DFT results

Compound	System	Method	O-O distance at the transition state (a bond that the reaction breaks) [Å]	Lower bound on the transition state's imaginary frequency [cm-1]
dimer-reconstructed Si(100)-(2×1) surface with each dimer atom capped by one H	etch step H2O2(g) → H2O (near the surface, with no covalent bond to it) + O (on the site's own Si and its neighbour Si), with the surface's Si-Si parted (the first reaction of H2O2 near the Si-H end group's bond of (*Si)2(*SiH)SiH), 1.18 nm² supercell	r2SCAN+rVV10	1.75	417